First-principles data

H/Si(100)-(2×1) at one H per dimer atom, reaction HfCpCl3 → Hf(C5H5)Cl2* + Cl* (opening one of the surface's Si-Si bonds; HfCpCl3 = trichloro(cyclopentadienyl)hafnium), surface cell area 1.18 nm² | rev-vdW-DF2//r2SCAN+rVV10 (remark: r2SCAN+rVV10 missed its lab check on barriers) | E<sub>TS</sub> − E<sub>IS</sub>, with the adsorbed state as initial state (IS): 1.63 eV | transition-state level, with the zero of energy at the separated reactants: 1.18 eV
appearance of O⁺ from gaseous IrO<sub>2</sub>Cl<sub>2</sub> under electron impact (co-products: IrOCl<sub>2</sub> + 2 e⁻) | ωB97M-V//ωB97X-D3(BJ) (remark: not checked against measurements) | thermodynamic threshold (T = 0 K): 16.68 eV
SrCu<sub>2</sub>Ge<sub>2</sub> [No. 139], DFT-r2SCAN optimised crystal structure | PBEsol + Boltzmann transport with a constant relaxation time (remark: the same calculation in r2SCAN missed its lab check on Hall coefficients for a constant mean free path) | normal Hall coefficient at 295 K (low field along a, negative for n-type conduction): 1.64 ×10⁻¹⁰ m³/C | ordinary weak-field Hall coefficient at 295 K with the field along the c axis (negative for electron-like carriers): -0.206 ×10⁻¹⁰ m³/C | orientationally averaged weak-field ordinary Hall coefficient at 295 K: 1.02 ×10⁻¹⁰ m³/C
the reaction Ir(CH2CHCH2)(CO)2* → Ir(CH2CHCH2)(CO)* + CO* on Al/Ir-terminated IrAl(110) | rev-vdW-DF2 (remark: this method puts whole depositions too far uphill) | reaction energy for separately adsorbed reactants and products: -0.48 eV
hydrolysis of the Si-H bond of Si(GeH<sub>3</sub>)<sub>2</sub>F-H (SiGe cluster model) in water, neat H₂O, associative path, 3 added explicit H₂O | PBE0-D3(BJ)/SMD//B3LYP-D4 (remark: this method missed its lab check) | Gibbs free energy barrier at 25 °C (largest rise from the reactants or any preceding minimum): 68.0 kJ mol⁻¹ | log10(k<sub>Eyring</sub>/s⁻¹) per bond at 25 °C in pure water: 0.9
cubic Sc<sub>2</sub>O<sub>3</sub> [No. 206], nitrogen atom occupying an oxygen lattice site (N<sub>O</sub>), charge -1, atom: O with 4 Sc at 2.06 to 2.17 Å, 2.8 Å from the defect | DFT (r2SCAN) | net Bader charge on O in the ground state: -1.38 e | Bader charge difference Δq of O (defective minus pristine crystal): 0.00 e
amorphous InGaZnO4 of low density (4.75 g/cm³), O atom (bonded to 2 Ga and 1 Zn; 2.92 Å from the defect) at interstitial H (charge -1; as a hydroxyl; nearest metals Ga at 2.4 Å, Zn at 2.6 Å, In at 2.6 Å, Ga at 3.0 Å and Ga at 3.1 Å) | DFT (r2SCAN) (remark: such values missed their lab check; a learned potential made the glass; metals trap two of the electrons, and in HSE06 such forms are almost never as stable as charge +1; includes a lasting rearrangement of the glass) | ¹⁷O quadrupolar coupling constant C_Q: 3.94 MHz | EFG tensor asymmetry: 0.63
hydroxylated (101) surface of α-cristobalite SiO<sub>2</sub>, 4.9 OH nm⁻², all single silanols, reaction O-H* + W(NtBu)2(NMe2)2 → O-W(NtBu)2(NMe2)* + HNMe2 (first ligand exchange), 1.63 nm² supercell | r2SCAN+rVV10 | formed W-O bond length in the final state (FS): 1.92 Å
monoclinic HfO2 [P21/c], N on O's site, on the O site with 3 Hf neighbours at a mean 2.08 Å, net spin 1 μB at charge 0 and 0 μB at charge -1, in a metastable form at charge -1 | DFT (r2SCAN) (remark: one charge is never the lowest (negative U); this method missed its lab check) | (0/1−) charge transition level above the VBM: 1.42 eV | (0/1−) charge transition level below the CBM: 3.16 eV
BaCd [No. 221] | RPBE | unit-cell parameter a: 4.354 Å [observed: a = 4.215 Å (bcc)]
MgF<sub>2</sub>(110), reaction Mg* + 2 F* + Sn(acac)2(g) → Mg vacancy + MgF(acac)(g) + SnF(acac)(g) at a top Mg atom (originally bonded to 5 F), 1.58 nm² supercell | ωB97M-V//r2SCAN+rVV10 (remark: r2SCAN+rVV10 missed its lab check on which materials etch) | overall reaction energy per removed atom: 4.90 eV
Ir [Fm-3m], randomly placed interstitial C atoms, 5.8 per 100 lattice sites | r2SCAN on PBEsol geometries | g(E<sub>F</sub>), electronic density of states per atom at the Fermi level: 0.91 states/(eV atom)
RhSi [No. 198], free-standing 1.07 nm diameter [110] nanowire, 46 atoms/cell, cell formula Rh<sub>23</sub>Si<sub>23</sub>, 300 K, I ∥ wire axis | RPBE on rescaled r2SCAN geometries (remark: not checked against measurements) | ballistic conductance at E − E<sub>F</sub> = -0.2 eV: 0.952 G₀ | ballistic conductance at E − E<sub>F</sub> = -0.1 eV: 1.22 G₀ | ballistic conductance at E − E<sub>F</sub> = +0.1 eV: 1.51 G₀ | ballistic conductance at E − E<sub>F</sub> = +0.2 eV: 1.22 G₀
SiO<sub>2</sub>-covered Si(001) (model #2), Si atom (bonded to 3 O at 1.62 to 1.64 Å and 1 Si at 2.53 Å; 1.2 Å from the defect's centre; 3.2 Å into the amorphous SiO2 from the interface) at an O vacancy (charge 0; 2.5 Å into the amorphous SiO2 from the interface) in a stack | r2SCAN ΔSCF on HSE06 geometries (remark: atoms' shifts narrowly missed their lab check; one small model of the interface; the frozen core made Si's shifts 12% too large in test molecules; includes this model's interface dipole) | Si 2p binding energy shift with respect to the average in the interior of defect-free silicon: 3.38 eV
Mo(110)-(2×1)-O (θ = 1/2, 3-fold hollow sites), C atom (bonded to 2 H, O and C) of intact adsorbed EtOH, coverage 0.89 × 10¹⁴ cm⁻² | r2SCAN ΔSCF on r2SCAN+rVV10 geometries | C 1s binding energy (referenced to the Fermi level, calibrated to one measured line): 286.86 eV
unsupported 6-cation-layer ZrO<sub>2</sub> (110) slab cleaved from the tetragonal P42/nmc phase, indices w.r.t. 3.6×3.6×5.2 Å cell, O swapped for 2 F on both sides, 1× per side per 26 Å² | r2SCAN+rVV10 (remark: not checked against measurements; it may have no barrier to the lower form; only metastable; the k-mesh can miss a band edge) | depth of the valence band maximum below the higher of the two surface vacuum levels: 8.26 eV | ionisation potential referenced to the lower of the two faces' vacuum levels: 8.21 eV | χ (face with higher E<sub>vac</sub>): 3.89 eV | electron affinity E<sub>ea</sub> of the termination with the lower vacuum energy: 3.83 eV | theoretical band gap (counting any surface states): 4.38 eV
orthorhombic Sb2Se3 [Pnma], Si on Sb's site, on the 4c site with 5 Se neighbours at a mean 2.84 Å | r2SCAN+rVV10 with HSE06 band edges (remark: a lower state may be missing; this method missed its lab check on levels) | ZPL (h⁺ capture at q = -1): 0.83 eV | relaxation energy for hole capture in charge state -1: 0.45 eV | mean energy of the phonons coupled to hole capture by a centre of charge -1: 21 meV | lower bound on the HR factor for hole capture at charge -1: 21.6 | classical energy barrier for hole capture by multiphonon emission at charge -1: 0.08 eV | emission linewidth at 300 K for hole capture by the -1 charge state: 0.37 eV
surface step TiF<sub>4</sub>* + AlI<sub>2</sub>* → AlFI<sub>2</sub>* + TiF<sub>3</sub>* on the aluminum-terminated (110) face of Al<sub>3</sub>Ti | optB88-vdW//rev-vdW-DF2 (remark: this method puts whole depositions too far uphill) | reaction energy for separately adsorbed reactants and products: 0.49 eV
clean Si<sub>0.5</sub>Ge<sub>0.5</sub>(100) p(2x2) slab with tilted dimers, recoil ejection of Ge from the surface, kick 25° from the outward normal at a random open azimuth to the Ge atom, which has 2 Ge-Ge and 1 Ge-Si bonds to the surface and is outermost, 1.22 nm² cell at 0 K | DFT (r2SCAN) | mean length of its Ge-Ge bonds to the surface (before the kick): 2.54 Å | d(Ge–Si) for the bond to the surface before the kick: 2.46 Å
an extra Ru atom in hydrogenated amorphous silicon carbonitride (SiCN:H) with 21% H, mean over cells' lowest sites | DFT (r2SCAN) (remark: not checked against measurements; the glass is a bond-switching model; the guest binds to a flaw of the glass in some cells) | (1+/0) charge transition level above the VBM: 0.15 eV | (0/1−) charge transition level above the VBM: 1.87 eV
amorphous phase of In-Ga-Zn-O with 1:1:2 cation stoichiometry, O atom (bonded to 2 In, 1 Ga and 1 Zn; 2.70 Å from the defect) at an O vacancy (charge 0; the missing O was bonded to 2 In and 1 Ga; nearest metals In at 2.0 Å, In at 2.4 Å, Ga at 2.6 Å, Zn at 3.1 Å and In at 3.8 Å) | DFT (r2SCAN) (remark: not checked against measurements; a learned potential made the glass; with the core hole its sign may differ) | O 1s binding energy shift in the initial-state approximation, relative to the O mean in the pristine film: 0.62 eV | initial-state O 1s core-level binding energy shift relative to the same atom in the defect-free structure: 0.37 eV
disordered RuO2 layer on Ru(0001), with 3.8 OH per nm² (a model of ruthenium's native oxide), full inhibitor layer of acetic acid (bound by AcOH + OH* → C2H3O2* + H2O), 1.57 nm² cell, 3.8 molecules per nm² | optB88-vdW//r2SCAN+rVV10 (remark: r2SCAN+rVV10 missed its lab check on layers' densities and losses; its electronic state is in doubt; one patch of a glass that a learned potential made; sensitive to the site) | average energy change of the reaction per molecule: -0.47 eV | energy change on re-adsorption of the most loosely bound inhibitor molecule: -0.33 eV
Al<sub>3</sub>Sc [No. 221], Ru on Sc's site at the superlattice intrinsic stacking fault on (111), displacement vector 1/3[-1-12] | DFT (r2SCAN) (remark: not checked against measurements; the reference site may not be converged; a lower structure may be missing) | segregation energy at the site closest to the fault plane (negative = bound): -0.530 eV | change in fault energy per 1% of sites, estimated for a dilute random solid solution: -9.9 mJ/m²
(010)-oriented Rh<sub>2</sub>Si surface [No. 62], axes: 5.5 × 3.9 × 7.4 Å | r2SCAN+rVV10//rev-vdW-DF2 (remark: not checked against measurements) | work function: 4.90 eV
the reaction SiCl3CH2CHCH2* → SiCl2CH2CHCH2* + Cl* on Si-terminated PtSi(011) (axes b < a < c) | harmonic transition-state theory on rev-vdW-DF2 (remark: this method missed its lab check on barriers) | log10(k<sub>f</sub>/s⁻¹) at 200 °C: 3.3 | log10(k<sub>f</sub>/s⁻¹) at 300 °C: 5.0 | log10(k<sub>f</sub>/s⁻¹) at 400 °C: 6.2 | 300 °C reverse rate constant per site at unit coverages, log10(k/s⁻¹): -4.1 | log10 of the probability of reaction per surface impingement from the gas at 300 °C: -0.1
aqueous-phase ligand substitution ([Ag(H<sub>2</sub>O)<sub>5</sub>]⁺ + C<sub>2</sub>H<sub>7</sub>NO → [Ag(C<sub>2</sub>H<sub>7</sub>NO)(H<sub>2</sub>O)]⁺ + 4 H<sub>2</sub>O), ligand, in any protonation state: ethanolamine | r2SCAN-D4/SMD//B3LYP-D4 with no outer waters (remark: the same calculation in ωB97M-V/SMD missed its lab check; the method's mean absolute error on like measurements is 8.8 log units; a structure keeps a stray imaginary mode) | lg K for complex formation at 25 °C: 8.3
Mn-doped monoclinic HfO<sub>2</sub> (P21/c) with Mn on 6.25% of cation sites and charge-compensating vacancies on 3.12% of O sites, fully relaxed, single Hf<sub>30</sub>Mn<sub>2</sub>O<sub>62</sub> SQS | DFT-PBEsol (remark: not checked against measurements) | ⟨ε<sub>∞</sub>⟩: 4.96
shorted capacitor of monoclinic (P21/c) HfO2 (001) between Si-ended CoSi2(001) electrodes, 8 cation planes thick, clamped to the polar phase's lattice, twofold axis a along the polar phase's long axis, fluorite-type CoSi2 strained to fit the film, abrupt single-domain model | LDA on r2SCAN+rVV10 geometries (remark: the same calculation in HSE06 missed its lab check; the electrode is strained by up to 5.6%) | mean electron SBH of the two contacts: 0.53 eV | p-type SBH (average of both contacts): 3.42 eV
amorphous phase of In-Ga-Zn-O with 4:2:3 cation stoichiometry, In atom (bonded to 6 O; 3.39 Å from the defect) at an O vacancy (charge +2; the missing O was bonded to 2 In and 2 Ga; nearest metals Ga at 2.3 Å, In at 2.3 Å, Ga at 2.6 Å, In at 2.6 Å and In at 3.4 Å) | DFT (r2SCAN) (remark: not checked against measurements; a learned potential made the glass; without the cell's charged background, about 0.2 eV higher per unit of positive charge; with the core hole its sign may differ) | In 1s binding energy shift in the initial-state approximation, relative to the In mean in the pristine film: -0.07 eV | initial-state In 1s core-level binding energy shift relative to the same atom in the defect-free structure: 0.24 eV
the reaction N2H4* → NH2NH* + H* on Ru(10-15) | harmonic transition-state theory on optB88-vdW//rev-vdW-DF2 (remark: the same calculation in rev-vdW-DF2 missed its lab check on barriers) | log10(k<sub>f</sub>/s⁻¹) at 200 °C: 7.6 | log10(k<sub>f</sub>/s⁻¹) at 300 °C: 8.6 | log10(k<sub>f</sub>/s⁻¹) at 400 °C: 9.3 | 300 °C reverse rate constant per site at unit coverages, log10(k/s⁻¹): 3.5 | log10 of the probability of reaction per surface impingement from the gas at 300 °C: 0.0
CH<sub>3</sub>CHNHCH<sub>3</sub> on Co/Si-terminated CoSi<sub>2</sub>(110) | RPBE//rev-vdW-DF2 (remark: the same calculation in rev-vdW-DF2 missed its lab check) | formation energy relative to CH<sub>4</sub>(g), NH<sub>3</sub>(g) and H<sub>2</sub>(g): 2.87 eV
neutral S atom interacting with a neutral Sn atom in vacuum, lowest state identified, negative values mean the tin end is negative | scalar-relativistic r2SCAN | dipole at 2 Å internuclear separation: 2.15 D